crystal  symmetry  system  method  remark  result
hexagonal lanthanum sesquioxide  P-3m1, trigonal  Al-for-La substitution next to a Ge-for-La substitution, in the q = -3 charge state  r²SCAN  -  net atomic charge from Bader analysis for one O atom 0.9 Å from the center of the defect -1.53 e; net atomic charge from Bader analysis for one La atom 2.6 Å from the center of the defect 2.00 e; net atomic charge from Bader analysis for one La atom 2.8 Å from the center of the defect 2.09 e; net atomic charge from Bader analysis for one O atom 2.8 Å from the center of the defect -1.50 e; net atomic charge from Bader analysis for one La atom 3.0 Å from the center of the defect 2.03 e; Bader charge of one O atom 3.0 Å from the defect center (lower value of the 2 types at that distance) -1.54 e
silanol-terminated α-quartz SiO2(0001) slab (geminal SiOH: 9.7 nm⁻²)  -  surface O atom (bonded to H and Si, and to In of the adsorbate; donating an H bond to O; 0.2 Å below the adsorbate-free surface's top heavy atom) beside the adsorbed product of the step O-H* + InMe3 → O-InMe2* + CH4, at a coverage of 0.70/nm²  r2SCAN on r2SCAN+rVV10 geometries  the product may have lower forms  Q_Bader of O (ground state) -1.51 e; q_Bader(O) with the core hole (hole charge included) -0.89 e
hydroxyl-covered (0001) face of alpha-Al2O3 bearing 15.3 bridged OH groups per square nanometre  -  surface O atom (bonded to 2 Al, and to W of the adsorbate; accepting an H bond from O; level with the adsorbate-free surface's top heavy atom; one of 2 alike) beside the adsorbed product of the step O-H* + O-WF5* → (O)2WF4* + HF (earlier: WF6 binds at O-H and loses F as HF), at a coverage of 0.73/nm²  r2SCAN on r2SCAN+rVV10 geometries  the product may have lower forms  Q_Bader of O (ground state) -1.32 e; q_Bader(O) with the core hole (hole charge included) -0.82 e; spread of initial-state O 1s binding-energy shifts over like sites (maximum minus minimum) 0.10 eV
rutile titanium(IV) oxide  P4_2/mnm, tetragonal  Ga-for-Ti substitution next to an O vacancy, charge +1, atom: O with 1 Ga at 1.89 Å and 2 Ti at 1.90 to 2.05 Å, 1.9 Å from the defect  r²SCAN  -  QTAIM atomic charge of O in the ground state -1.22 e; Δq_Bader(O) relative to the pristine bulk -0.05 e
hydroxylated monoclinic HfO2(001), with 7.6 bridging OH per nm²  -  surface O atom (bonded to H and 2 Hf, and to Al of the adsorbate; 0.1 Å above the adsorbate-free surface's top heavy atom) beside the adsorbed product of the step O-H* + AlCl3 → O-AlCl2* + HCl, coverage 0.95 per nm²  r2SCAN on r2SCAN+rVV10 geometries  the product may have lower forms  Q_Bader of O (ground state) -1.41 e; q_Bader(O) with the core hole (hole charge included) -0.88 e
fluorinated wurtzite-phase ZnO(10-10) carrying 11.9 F/nm²  -  surface O atom (bonded to 3 Zn; 2.7 Å below the adsorbate-free surface's top heavy atom) beside intact adsorbed SiMe3Cl, at a coverage of 0.75/nm²  r2SCAN on r2SCAN+rVV10 geometries  the surface is metastable, as it has a lower form; at best metastable, as a reacted form is lower; a bond of the surface opens  Q_Bader of O (ground state) -1.25 e; q_Bader(O) with the core hole (hole charge included) -0.77 e
bare MgO (100) substrate  -  surface O atom (bonded to 4 Mg, and to Zr of the adsorbate; 0.4 Å above the adsorbate-free surface's top heavy atom) beside intact adsorbed Zr(NMe2)4, at a coverage of 0.71/nm²  r2SCAN on r2SCAN+rVV10 geometries  -  Q_Bader of O (ground state) -1.61 e; q_Bader(O) with the core hole (hole charge included) -0.94 e
bare InP(110)  -  O atom (bonded to H and C) of intact adsorbed HCOOH, coverage 0.68 per nm²  r2SCAN on r2SCAN+rVV10 geometries  less sure, as electrons probably drifted into a level that the hole pulls down  q_Bader(O) with the core hole (hole charge included) -0.73 e; adsorbate Bader electron gain in the core-hole state (overstates charge transfer) 0.36
Cl-terminated Si0.5Ge0.5(100)-(2×1) (one Cl per dimer atom)  -  O atom (bonded to 2 Si of the surface; O-surface Si 1.62 to 1.64 Å) of reacted O3 (split into 2 × O (on Si) and O (on Ge and Si)), at a coverage of 0.82/nm²  r2SCAN on r2SCAN+rVV10 geometries  one random arrangement of the alloy; other products may be lower  Q_Bader of O (ground state) -1.65 e; q_Bader(O) with the core hole (hole charge included) -0.97 e; adsorbate Bader electron gain in the core-hole state (overstates charge transfer) 0.33
aluminium nitride  -  O-for-N substitution next to a Sc-for-Al substitution, charge +1, atom: O with 3 Al at 1.91 to 1.93 Å and 1 Sc at 2.10 Å, part of the defect  r²SCAN  -  QTAIM atomic charge of O in the ground state -1.67 e
hydroxylated (-111) facet of m-ZrO2 bearing 2.3 terminal and 2.3 bridging OH groups plus 2.3 adsorbed H2O per nm²  -  surface O atom (bonded to 3 Zr, and to Zn of the adsorbate; 1.9 Å below the adsorbate-free surface's top heavy atom) beside the adsorbed product of the step O-H* + ZnEt2 → O-ZnEt* + C2H6, at a coverage of 0.75/nm²  r2SCAN on r2SCAN+rVV10 geometries  the product may have lower forms  Q_Bader of O (ground state) -1.34 e; q_Bader(O) with the core hole (hole charge included) -0.83 e